Formula & Space group & Case & Theory & Surface energy per unit area [J m-2] \\
\hline
YNi4As2 & P42/mnm & (221) surface, no spin & DFT (r2SCAN) & 1.43 \\
AgBa4LiNa2Te4F4(112) & P222, No. 16 & - & DFT (r2SCAN) & 0.37 \\
barium zirconium tantalum oxide (Ba2ZrTaO6) & Fm-3m, No. 225 & (210) face & DFT (r2SCAN) & 1.30 \\
Nowotny–Juza CdLiP(211) & - & - & r2SCAN+rVV10 & 0.95 \\
Ag3SbTe4(11-1) & C2/m, No. 12 & - & r2SCAN+rVV10 & 0.50 \\
thallium tantalum selenide (TlTa6Se8) & P-6, No. 174 & (10-10) face & DFT (r2SCAN) & 0.67 \\
zirconium niobium carbide (Zr3Nb8C7) & P-3m1, No. 164 & (10-13) face & DFT (r2SCAN) & 2.69 \\
Cu16Si7As2Se23(11-1) & P1, No. 1 & - & DFT (r2SCAN) & 0.38 \\
Mg2CaLi4Ge2N6(001) & P-1, No. 2 & - & DFT (r2SCAN) & 1.00 \\
cesium thallium bismuth oxide (Cs11TlBi4O12) & R3, No. 146 & (10-11) face & DFT (r2SCAN) & 0.28 \\
Ti7PdSi16O48(110) & P2, No. 3 & - & DFT (r2SCAN) & 0.82 \\
scandium zirconium nitride (Sc3ZrN) & R-3m, No. 166 & (0001) face & DFT (r2SCAN) & 1.32 \\